DFT results

Formula & Case & Functional & Remark & Shortest distance from the molecule's Hf to the surface's O [Å] & Shortest distance from the molecule's Hf to an inhibitor's O [Å] & Height of the precursor's Hf above the undisturbed layer's top heavy atom [Å] & Net Bader charge of the adsorbed molecule [e] \\
\hline
OH-terminated amorphous Ta$_{2}$O$_{5}$ (4.7 OH nm⁻²) & HfCl4 adsorbed on a full inhibitor layer of acetylacetone (enol) (bound by Hacac + OH* → C5H7O2* + H2O; 3.1 per nm²), 1.27 nm² cell & r2SCAN+rVV10 & one patch of a glass that a learned potential made; the slab has a lower form & 2.22 & 2.11 & -1.5 & -0.15 \\